First-principles data

Sr2O5I (001) surface in C2, thickness t = 11.3 Å / DFT (r2SCAN) / electron work function: 3.57 eV